## fluorinated β-Ga2O3(010) with 11.6×10¹⁴ F/cm², ligand transfer F* + AlCl(CH3)2 → Cl* + AlF(CH3)2, which hands Cl to a top Ga atom (originally bonded to 3 F and 2 O; already with 1 Cl in place of as many F), simulation cell with a 1.37 nm² cross-section parallel to the surface
HSE06-D3(BJ)//r2SCAN+rVV10 results
remark: not checked against measurements; the surface is metastable, as it has a lower form
energy of the most strongly bound state found (relative to the separated reactants): -2.81 eV

## (100) facet of HfF4, ligand transfer F* + SiCl(CH3)3 → Cl* + SiF(CH3)3, which hands Cl to a top Hf atom (originally bonded to 6 F), simulation cell with a 1.52 nm² cross-section parallel to the surface
r2SCAN+rVV10 results
remark: not checked against measurements
energy of the most strongly bound state found (relative to the separated reactants): -1.51 eV
reaction energy (from the most strongly bound state found to the separated products): 1.35 eV